Computed values

IrRh14Mn (No. 123) / DFT (r2SCAN) / quadrupole coupling size (Ir) 27.4 MHz / highest NQR line (Ir) 13.7 MHz
K3LiAuO4 (C2/c) / DFT (r2SCAN) / quadrupole coupling size (Au) 543 MHz / highest NQR line (Au) 273 MHz
NiIr2Pd (R-3m) / DFT (r2SCAN) / quadrupole coupling size (Ir) 107 MHz / highest NQR line (Ir) 53.5 MHz
CsAuSe2O8 (No. 12) / DFT (r2SCAN) / quadrupole coupling size (Au) 66.4 MHz / highest NQR line (Au) 33.2 MHz